Computed values

r²SCAN+rVV10 gives a surface Si atom (bonded to 3 Si, and to Si of the adsorbate; 0.3 Å below the adsorbate-free surface's top heavy atom; one of 2 alike) beside intact adsorbed SiF2 on bare (100)-oriented silicon surface with asymmetric dimers in a primitive (2×2) pattern (coverage 0.85 per nm²) a smallest bonded Si–Si distance of 2.36 Å, an upper end of the Si–Si bond-length range of 2.45 Å and a length of the Si–Si bond to the adsorbate of 2.39 Å.
r²SCAN+rVV10 gives a surface Si atom (bonded to 2 Si and 4 Ti, and to As of the adsorbate; 0.1 Å above the adsorbate-free surface's top heavy atom) beside reacted AsH3 (split into AsH2 (on Si and Ti) and H (on Si and Ti)) on bare C54-TiSi2(001) (coverage 0.64 per nm²) (remark: the thin slab distorts; the surface is metastable, as it has a lower form; other products may be lower) a smallest bonded Si–Si distance of 2.48 Å, an upper end of the Si–Si bond-length range of 2.58 Å, a Si-Ti bond length (min) of 2.64 Å, a largest bonded Si–Ti distance of 3.01 Å and a surface–adsorbate Si–As bond length of 2.43 Å.